{"formula": "molybdenite (MoS2)", "sg": "P6_3/mmc", "case": "substitutional Ta on the Mo site, 1/8 substitution", "xc": "GGA-PBE", "remark": "doubtful: it includes the strain energy of another functional's geometry", "substitution energy [eV]": -0.39}